Computed values

We ran HSE06 on r²SCAN+rVV10 geometries on aluminum and tungsten co-doped ZrO$_2$, antipolar orthorhombic phase (Pbca), at 6.25% and 3.12% of cation sites, respectively (stress-free, one quasi-random Zr29Al2WO64 cell) (remark: not checked against measurements) and found that its theoretical band-gap energy (counting any defect levels) is 4.11 eV.
When perovskite KTaO$_3$:Nb (4 Nb_Ta per 8 f.u.) (one quasi-random cell, stress-free, space group Cc) is calculated with DD-PBE0 on r²SCAN+rVV10 geometries (remark: not checked against measurements), the theoretical band-gap energy is 3.60 eV.
We ran HSE06 on r²SCAN+rVV10 geometries on RP Ba$_4$Hf$_3$O$_{10}$ ((001) film at 0% biaxial strain, space group I4/mmm) (remark: not checked against measurements) and found that its theoretical band-gap energy is 5.19 eV.
When polar orthorhombic (Pca21) ZrO2 with Ho on 6.25% of the cation sites and compensating vacancies on 1.56% of the O sites (stress-free, one quasi-random Zr30Ho2O63 cell) is calculated with HSE06 hybrid DFT (remark: not checked against measurements; 4f levels left out), the theoretical band-gap energy (counting any defect levels) is 4.91 eV.
We ran HSE06 on r²SCAN+rVV10 geometries on a stack of two MoSSe monolayers with opposing dipoles (S-Mo-Se/Se-Mo-S) in the AbA BcB arrangement (at -4% biaxial strain, sites lettered from the bottom, anions in capitals) (remark: not checked against measurements) and found that its theoretical band-gap energy is 1.86 eV.
When antipolar Pbca-ZrO$_2$ with 12.5% of the host cations replaced by aluminum and 3.12% of the oxygen sites left vacant to compensate (clamped to the polar phase's (111) plane at +2% biaxial strain, in its own lowest orientation, one quasi-random Zr28Al4O62 cell) is calculated with HSE06 on r²SCAN+rVV10 geometries (remark: not checked against measurements; the antipolar phase is strongly distorted), the theoretical band-gap energy (counting any defect levels) is 5.21 eV.
When Gd-substituted wurtzite GaN (33.3% cation-site substitution) ((0001) film at 0% biaxial strain, one quasi-random Ga32Gd16N48 cell, uniform polarization reversal through the layered hexagonal structure) is calculated with HSE06 on r²SCAN+rVV10 geometries (remark: 4f levels left out), the theoretical band-gap energy (at the transition state) is 2.42 eV.
We ran r²SCAN+rVV10 on a bilayer of GaSe-type GaInSe2 (Se-In-Ga-Se from the bottom) on GaSe-type GaInSe2 (Se-Ga-In-Se from the bottom) in AbbA BccB stacking (sites lettered from the bottom, anions in capitals) (remark: not checked against measurements) and found that its theoretical band-gap energy is 1.55 eV.
When Si-doped layered hexagonal Al$_{0.75}$Sc$_{0.25}$N with charge-compensating cation vacancies (Si on 6.25%, vacancies on 2.08% of cation sites), layers held flat (clamped to the wurtzite phase's (0001) plane at -1% biaxial strain, one quasi-random Al32Sc12Si3N48 cell) is calculated with HSE06 on r²SCAN+rVV10 geometries (remark: this method missed its lab check), the theoretical band-gap energy (counting any defect levels) is 3.09 eV.
We ran DFT-LDA on antipolar orthorhombic (Pbca) HfO2 with Er on 6.25% of the cation sites and compensating vacancies on 1.56% of the O sites (clamped to the polar phase's (001) plane at -2% biaxial strain, in its own lowest orientation, one quasi-random Hf30Er2O63 cell) (remark: not checked against measurements; 4f levels left out) and found that its theoretical band-gap energy (counting any defect levels) is 3.80 eV.
We ran HSE06 on r²SCAN+rVV10 geometries on an antiparallel bilayer of GaSe-type InS on SnSe2 in AbC BaaB stacking (sites lettered from the bottom, anions in capitals, strained to a common lattice) (remark: not checked against measurements) and found that its theoretical band-gap energy is 1.47 eV.
We ran HSE06 on r²SCAN+rVV10 geometries on polar orthorhombic (Pca21) HfO$_2$ with Si on 3.12% of the cation sites and Ti on 3.12% of the cation sites (stress-free, one quasi-random Hf30SiTiO64 cell, uniform polarization reversal with oxygen crossing the cation planes, through Pbcm) and found that its theoretical band-gap energy (at the transition state) is 4.61 eV.
We ran HSE06 on r²SCAN+rVV10 geometries on zinc blende ZnO doped with Y on 12.5% of cation sites, charge-compensated by cation vacancies on 6.25% of cation sites (stress-free, one quasi-random Zn39Y6O48 cell) (remark: this method missed its lab check) and found that its theoretical band-gap energy (counting any defect levels) is 2.69 eV.
When a bilayer of SnSSe (Se-Sn-S from the bottom) on SnS2 in AbC BcA stacking (sites lettered from the bottom, anions in capitals, strained to a common lattice) is calculated with HSE06 on r²SCAN+rVV10 geometries (remark: not checked against measurements), the theoretical band-gap energy is 1.34 eV.
When monolayer SnS2 on a polar monolayer of α-In2Se3-type In2Te3 (2×2 on √3×√3 cells, rotated by 30°, the polar layer strained to fit, the polar layer's dipole away from SnS2, which lies on its sixfold side) is calculated with r²SCAN+rVV10 (remark: not checked against measurements), the theoretical band-gap energy is 0.41 eV.
When wurtzite ZnO with Co on 8.33% of the cation sites (stress-free, one quasi-random Zn44Co4O48 cell, uniform polarization reversal through the layered hexagonal structure) is calculated with HSE06 on r²SCAN+rVV10 geometries (remark: a structure has almost no gap, so the k-mesh may be too coarse), the theoretical band-gap energy (at the transition state) is 2.15 eV.
We ran DD-PBE0 on r²SCAN+rVV10 geometries on K_Ca–V_O co-doped perovskite CaTiO$_3$ (2 K_Ca and 1 V_O in 8 formula units) (lowest arrangement found, stress-free, space group Pm) (remark: not checked against measurements) and found that its theoretical band-gap energy is 3.86 eV.
We ran HSE06 on r²SCAN+rVV10 geometries on polar orthorhombic (Pca21) HfO$_2$ with In on 6.25% of the cation sites and compensating vacancies on 1.56% of the O sites (clamped to the polar phase's (001) plane at -2% biaxial strain, in its own lowest orientation, one quasi-random Hf30In2O63 cell) (remark: not checked against measurements) and found that its theoretical band-gap energy (counting any defect levels) is 5.08 eV.
When wurtzite AlN with substitutional Mg on 18.8% of cations, charge-compensated by N vacancies on 6.25% of the N sublattice (stress-free, one quasi-random Al39Mg9N45 cell, lowest unconstrained path found for polarization reversal in 48 formula units) is calculated with HSE06 on r²SCAN+rVV10 geometries, the theoretical band-gap energy (at the transition state) is 1.97 eV.